{"compound": "La16Ni7GaO24F16", "space_group": "P-1", "method": "r2SCAN+U", "shear modulus [GPa]": 47, "Young's modulus [GPa]": 124}
{"compound": "Th6PtCd2", "space_group": "P-62m", "method": "r²SCAN", "shear modulus [GPa]": 30, "Young's modulus [GPa]": 79}
{"compound": "orthorhombic Ca2Si", "space_group": "Pnma", "method": "r²SCAN", "shear modulus [GPa]": 24, "Young's modulus [GPa]": 60}
{"compound": "AgPd7O12", "space_group": "P2/m, #10", "method": "r2SCAN+U", "shear modulus [GPa]": 59, "Young's modulus [GPa]": 160}
{"compound": "Ag2Ta2O7", "space_group": "Fd-3m, #227", "method": "r²SCAN", "shear modulus [GPa]": 64, "Young's modulus [GPa]": 169}
{"compound": "La2BC", "space_group": "C2/m, #12", "method": "r²SCAN", "shear modulus [GPa]": 16, "Young's modulus [GPa]": 42}
{"compound": "Ca12Ga8Al3Si12AsN36", "space_group": "P1, #1", "method": "r²SCAN", "shear modulus [GPa]": 83, "Young's modulus [GPa]": 214}
{"compound": "ReB3", "space_group": "P-6m2, #187", "method": "GGA-PBEsol", "shear modulus [GPa]": 243, "Young's modulus [GPa]": 588}
{"compound": "RbBaHf6N9", "space_group": "P312, #149", "method": "r²SCAN", "shear modulus [GPa]": 79, "Young's modulus [GPa]": 201}
{"compound": "Sc3InO6", "space_group": "Ia-3, #206", "method": "r²SCAN", "shear modulus [GPa]": 77, "Young's modulus [GPa]": 201}
{"compound": "Nb2S", "space_group": "C2/m", "method": "r2SCAN+D4", "shear modulus [GPa]": 63, "Young's modulus [GPa]": 164}
{"compound": "Fe3AlSi2", "space_group": "P4/mmm, #123", "method": "r²SCAN", "shear modulus [GPa]": 154, "Young's modulus [GPa]": 383}
{"compound": "Pt3Ag2Au4", "space_group": "Cm, #8", "method": "r2SCAN+rVV10", "shear modulus [GPa]": 42, "Young's modulus [GPa]": 117}
{"compound": "ScGa3O6", "space_group": "R3, #146", "method": "r²SCAN", "shear modulus [GPa]": 92, "Young's modulus [GPa]": 241}
{"compound": "KCuPtS3", "space_group": "P6_3/mcm, #193", "method": "r²SCAN", "shear modulus [GPa]": 30, "Young's modulus [GPa]": 77}
{"compound": "Ta2RuAu", "space_group": "Pmma, #51", "method": "r²SCAN", "shear modulus [GPa]": 45, "Young's modulus [GPa]": 126}
{"compound": "Hg3Te2Se", "space_group": "C2", "method": "r2SCAN+rVV10", "shear modulus [GPa]": 14, "Young's modulus [GPa]": 34}
{"compound": "Hf2Ti2C3", "space_group": "C2/m, #12", "method": "r²SCAN", "shear modulus [GPa]": 140, "Young's modulus [GPa]": 339}
{"compound": "Mg2SnI6", "space_group": "P-31m, #162", "method": "r2SCAN+rVV10", "shear modulus [GPa]": 9, "Young's modulus [GPa]": 22}
{"compound": "LaHoSiO4Te", "space_group": "Pbcm", "method": "r²SCAN", "shear modulus [GPa]": 52, "Young's modulus [GPa]": 136}
{"compound": "Ga2S3", "space_group": "I-4, #82", "method": "r²SCAN", "shear modulus [GPa]": 25, "Young's modulus [GPa]": 63}
{"compound": "BaRh2Sb2", "space_group": "C2/c, #15", "method": "r2SCAN+rVV10", "shear modulus [GPa]": 30, "Young's modulus [GPa]": 77}
{"compound": "Bi6As10O23", "space_group": "P1", "method": "r²SCAN", "shear modulus [GPa]": 17, "Young's modulus [GPa]": 42}
{"compound": "Ta3Ag", "space_group": "C2/m, #12", "method": "GGA-PBEsol", "shear modulus [GPa]": 41, "Young's modulus [GPa]": 115}
{"compound": "LaN2", "space_group": "C2/c, #15", "method": "r²SCAN", "shear modulus [GPa]": 44, "Young's modulus [GPa]": 117}
{"compound": "LaRuRhH2", "space_group": "C2/c, #15", "method": "r²SCAN", "shear modulus [GPa]": 27, "Young's modulus [GPa]": 75}
{"compound": "IrAsSe", "space_group": "Pca2_1, #29", "method": "r2SCAN+rVV10", "shear modulus [GPa]": 112, "Young's modulus [GPa]": 276}
{"compound": "Dy15SbO24", "space_group": "R3, #146", "method": "r²SCAN", "shear modulus [GPa]": 63, "Young's modulus [GPa]": 165}
{"compound": "Sr2CaO3", "space_group": "C2/m, #12", "method": "r2SCAN+rVV10", "shear modulus [GPa]": 66, "Young's modulus [GPa]": 164}
{"compound": "Nb3Se4", "space_group": "P6_3/m, #176", "method": "r²SCAN", "shear modulus [GPa]": 45, "Young's modulus [GPa]": 113}
{"compound": "Sc2Zr3N6", "space_group": "C2/m, #12", "method": "r²SCAN", "shear modulus [GPa]": 131, "Young's modulus [GPa]": 320}
{"compound": "Pt3AgSn4", "space_group": "P6_3/mmc, #194", "method": "r²SCAN", "shear modulus [GPa]": 41, "Young's modulus [GPa]": 111}